Computed values

Within PBEsol, the (10-11) surface of ZrFe6Ge6 (P6/mmm) (7.6 Å film) (remark: not the ground state) is found to have a theoretical bandgap of 0.00 eV.
Within optPBE-vdW, the ordered In0.2Ga0.2Al0.6P(100) surface (Imm2) (t_film = 7.8 Å) (remark: doubtful: it includes the strain energy of another functional's geometry) is found to have a specific surface energy of 0.94 J m⁻².
Mn substituting for Cu in stannite Cu2HgSnSe4 (I-42m) (1 in 8) was studied in HSE06 (remark: doubtful: the moment doesn't fit the electron count, so bands are partly filled on this k-mesh), where its theoretical electronic gap between occupied and empty levels equals 0.000 eV, its cell spin magnetic moment equals 4.75 μB and its largest atomic spin magnetic moment equals 4.457 μB.
ordered Ga0.2Al0.8P0.2As0.8 (Imm2) was studied in r2SCAN+D4 (remark: doubtful: it includes the strain energy of another functional's geometry), where its ΔE_f equals -0.59 eV/atom.
Al3V2 (Cmcm) was studied in PBEsol, where its density of states within about 0.4 eV of the Fermi energy equals 0.864 states/eV per atom.
the Ca2N3P(001) surface (Cmce) (t_film = 11.2 Å) was studied in r2SCAN, where its specific surface energy equals 1.27 J m⁻².
Ti substituting for Sc (13-fold site) in Sc3Ge2 (R-3) (1 in 18) was studied in PBEsol, where its substitutional energy equals 0.45 eV.
Within r2SCAN, the Hf3PdRu2(101) surface (P4/mmm) (t_film = 12.1 Å) is found to have a density of states within about 0.2 eV of the Fermi energy of 0.621 states/eV per atom.
Within HSE06, AsCd4Hg2Mg2Te7 (P1) (intermediate pair) (remark: doubtful: it includes the strain energy of another functional's geometry) is found to have an E(pair) − E(isolated defects) of -0.093 eV.
A neutral vacant scandium site (Va_Sc) in AlMnS4Sc (Imma) (28-atom host supercell) was studied in LDA, where its theoretical electronic gap between occupied and empty levels equals 0.000 eV.
Within TM, the neutral tantalum self-interstitial (Ta_i) in C3Nb5Ta (R3) (36-atom host supercell) (remark: doubtful: the average over energy may be far from the value at the Fermi level itself, and can even change the other way) is found to have a density of states within about 0.4 eV of the Fermi energy of 0.438 states/eV per atom.
Within MEAM (force field), the CoFeMnNi(11-20) surface (P3m1) (t_film = 6.1 Å) is found to have a specific surface energy of 1.97 J m⁻².